* amorphous HfO2 with 6.7 OH per nm², reaction O-H* + HfCp(OMe)3 → O-Hf(OMe)3* + CpH (HfCp(OMe)3 = (cyclopentadienyl)trimethoxohafnium) at a full inhibitor layer of acetic acid (bound by AcOH + OH* → C2H3O2* + H2O; 6.7 per nm²), less one molecule per cell,, 1.19 nm² cell, gas at 10 Pa: transition-state theory on HSE06-D3(BJ)//r2SCAN+rVV10 (remark: not checked against measurements; a surface atom is drawn up, over an unknown barrier; an unconfirmed saddle; one patch of a glass that a learned potential made; with estimated vibrations) log k (base 10, k in s⁻¹) for the surface reaction from the adsorbed state at 250 °C -9.2
* non-crystalline SiO₂ with 4.1 surface OH groups per square nanometer, reaction O-H* + Ru(tmm)(CO)3 → O-Ru(CO)3(tmm·H)* (Ru(tmm)(CO)3 = tricarbonyl(trimethylenemethane)ruthenium) at a full inhibitor layer of octylphosphonic acid (bound by OctPO3H2 + OH* → PC8H18O3* + H2O; 4.1 per nm²), less one molecule per cell,, 1.45 nm² cell, gas at 10 Pa: transition-state theory on optB88-vdW//r2SCAN+rVV10 (remark: not checked against measurements; an unconfirmed saddle; one patch of a glass that a learned potential made; the reference layer relaxed to a lower form; the slab has a lower form; with estimated vibrations) log k (base 10, k in s⁻¹) for the surface reaction from the adsorbed state at 250 °C -7.2
* W(110) (clean surface), reaction Hf(NMe2)4 → Hf(NMe2)3* + NMe2* (Hf(NMe2)4 = tetrakis(dimethylamido)hafnium) at a full inhibitor layer of CF3C2H4SH (bound by CF3C2H4SH → C3H4SF3* + ½ H2; 6.1 per nm²), less one molecule per cell,, 1.48 nm² cell, gas at 10 Pa: transition-state theory on rev-vdW-DF2//r2SCAN+rVV10 (remark: not checked against measurements; a surface atom is drawn up, over an unknown barrier; from a constrained structure, not a true saddle; the reference layer relaxed to a lower form; with estimated vibrations) log k (base 10, k in s⁻¹) for the surface reaction from the adsorbed state at 250 °C -42.6
* bare Cu(111), reaction [C4H3S]* + HfCp(NMe2)3 → NMe2* + [C4H3S]Hf(C5H5)(NMe2)2* (HfCp(NMe2)3 = (cyclopentadienyl)tris(dimethylamido)hafnium) at a full inhibitor layer of thiophene (bound by thiophene → C4H3S* + ½ H2; 4.7 per nm²), 1.48 nm² cell, gas at 10 Pa: transition-state theory on rev-vdW-DF2//r2SCAN+rVV10 (remark: not checked against measurements; a structure isn't fully relaxed; from a constrained structure, not a true saddle; with estimated vibrations) log k (base 10, k in s⁻¹) for the surface reaction from the adsorbed state at 250 °C -24.3